formula  case  theory  bond length from Hf to the ligand's alcohol O [Å]  shortest bond length from Hf to the ligand's carboxyl O [Å]  longest bond length from Hf to the ligand's carboxyl O [Å]  bond length from Hf to hydroxide [Å]  bond length from Hf to water [Å]
[Hf(C6H5O7)(OH)(H2O)3] in water  distorted capped trigonal prismatic, singlet, ligand bound by 1 alcohol O and 2 carboxyl O, protonated at carboxyl O; ligand, in any protonation state: citrate  B3LYP-D4/C-PCM with no outer waters  2.078  2.114  2.215  2.030  2.262